Simulation summary

Within r²SCAN with HSE06 band edges, interstitial O in θ-Al2O3 [C2/m] (remark: further charges may be stable) is found to have a number of unpaired spins in charge state 0 of 0.00, a number of unpaired spins in charge state -1 of 1 and a number of unpaired spins in charge state -2 of 0.00.